crystal & symmetry & system & functional & calculated electronic band gap [eV] \\
\hline
monoclinic magnesium lead zinc sulfide (Mg$_{2}$Pb$_{2}$Zn$_{3}$S$_{7}$) & Cm & on the lattice of Mg2Cd2Zn3S7 & GW (G0W0@r²SCAN) & 2.9 \\
rhombohedral Pb$_{3}$GeSe$_{4}$ & R-3m & - & optB88-vdW & 0.4 \\